Computed values

At the scalar-relativistic Hartree-Fock level, an isolated pair of neutral In atoms (lowest electronic state found, head-on collision, by centre-of-mass energy) (remark: not checked against measurements) shows an internuclear separation at closest approach for E = 1000 eV of 0.723 Å and an internuclear separation at closest approach for E = 3000 eV of 0.522 Å.
At the HSE06 ΔSCF on r²SCAN+rVV10 geometries level, an O atom (bonded to C and Ti; one of 3 alike) of gaseous (cyclopentadienyl)trimethoxotitanium (TiCp(OMe)3) (free molecule) shows an EB(O 1s) (E_vac = 0, calibrated to one experimental line) of 536.51 eV and an EB(O 1s) − EB(O 1s of O bonded to 2 H in gas-phase H2O) of -3.39 eV.
According to RPBE//r²SCAN+rVV10, the reaction PhPO3H2 → C6H6O3P* + H* (by O-H scission; PhPO3H2 = phenylphosphonic acid) on clean (110) facet of W (1.13 nm² supercell) (remark: r2SCAN+rVV10 missed its lab check on barriers) has an activation barrier from the adsorbed state of 0.21 eV and a transition-state energy referenced to the reactants at infinite separation of -1.41 eV.
At the r²SCAN level, interstitial Cu in wurtzite ZnO [P63mc] (charge +1) shows a smallest eigenvalue of the on-site force-constant matrix of Cu of 2.3 eV/Å², a Cu self-force constant in the principal direction of intermediate stiffness of 10.6 eV/Å² and an on-site spring constant k_max of copper in the direction of greatest stiffness of 33.8 eV/Å².
According to ωB97M-V//ωB97X-D3(BJ), the gas-phase dissociative electron attachment e⁻ + (SiMeCl2)2 → CH3SiClSiCl2CH3⁻ + Cl (parent molecule: 1,1,2,2-tetrachloro-1,2-dimethyldisilane) (remark: not checked against measurements) has a thermochemical threshold Eth(0 K) of 2.39 eV.
At the GGA-PBEsol level, a 5-atom Al cluster on bare WC(0001), ending in W (lowest form found, unreacted with the surface) (remark: the same calculation in r2SCAN+rVV10 missed its lab check; a larger cell may hold a lower, longer shape) shows an energy per atom to break the cluster up completely into isolated adatoms on the surface of 0.99 eV, an E_detach (one atom to an isolated adatom) of 1.35 eV, a formation energy per atom with respect to bulk metal of -0.62 eV, a binding energy per atom relative to free atoms (positive = bound) of 4.42 eV and an energy to split into supported clusters of 3 and 2 atoms of 1.39 eV.
According to PBEsol on r²SCAN geometries, Ru interstitial in a-Mo2C (geometry-optimized from the largest cavities, site average) (remark: not checked against measurements; a learned potential made the glass) has an incorporation energy with respect to bulk Ru of 0.81 eV.
According to PBEsol on rescaled r²SCAN geometries, H bound to the Au vacancy in AuAl2 [No. 225] (remark: not checked against measurements) has a log₁₀ cv for 50% H trapping at 100 °C (cv in vacancies per host atom) of -13.4, a log₁₀ cv for 50% H trapping at 400 °C (cv in vacancies per host atom) of -7.5 and a log₁₀ cv for 50% H trapping at 800 °C (cv in vacancies per host atom) of -4.8.